Computed values

[VASP (PBEsol with hybrid band edges)] GaS with 25% GaSe, doped with 10^17.3 cm⁻³ Cd and 10^19.5 cm⁻³ Te, grown at 900 °C with anion share 0.85 and 10^0 bar of hydrogen (remark: hydrogen from H2 or its compound with the anion, whichever gives it the lower chemical potential): base-10 logarithm of the hole concentration per cm³ = 10.22, log10 of the compensating charge density in e/cm³ = 17.28, dopant supersaturation = -0.208 eV
[RPBE] −0.6% strained Pt/Re/Os(0001) at 170 °C: d-band centroid = -2.88 eV, minimum exchange energy with the second layer = 0.33 eV, adsorption energy per adsorbed CO = -0.943 eV